Simulation summary

[DFT (r2SCAN)] Cd2MgS3 (Cmc2_1, No. 36) (remark: without LO-TO splitting): maximum zone-center phonon frequency (no LO-TO splitting) = 341 1/cm
[DFT-PBEsol] Hg2Zn4S3Se3 (P3m1), +1% uniaxial strain along [0001] (remark: without LO-TO splitting): maximum zone-center phonon frequency (no LO-TO splitting) = 324 1/cm